HSE06 with spin–orbit coupling predicts that germanium/SiGe (81.25% Ge) on a (001) Si0.1875Ge0.8125 substrate has a CBM of Si0.1875Ge0.8125 relative to Ge of 0.023 eV, a VBM of Ge relative to Si0.1875Ge0.8125 of 0.193 eV, a calculated bandgap of Ge of 0.710 eV and a calculated bandgap of Si0.1875Ge0.8125 of 0.926 eV.

r2SCAN+rVV10 gives Nb(110) on In2O3(110) (bixbyite structure) a film–substrate separation of 1.30 Å.

r2SCAN+rVV10 gives scandium aluminate (110) [Pnma] covered by gallium oxide (0001) [R-3c] an ideal work of separation of 2.01 J/m^2, a shortest distance across the interface of 1.89 Å and an interface dipole of 1.04 eV.

r2SCAN+rVV10 with HSE06 band edges predicts that the Hf3Ge2(100) [P4/mbm]/hafnium oxide (010) [Pbca] interface (remark: this method failed a lab check: a barrier's change between two metals on one substrate) has an n-type barrier height of 1.05 eV and a p-type barrier height of 4.96 eV.